DFT results

1. otherwise H-saturated Si(001)(2×1), reaction In(CH3)3(g) → In(CH3)2* + CH3* (dissociative adsorption) at neighbouring atoms of two dimers in one row (bare Si and bare Si), lateral cell area of 2.36 nm²: r²SCAN+rVV10 length of the new In-Si bond in the product 2.59 Å, length of the new C-Si bond in the product 1.89 Å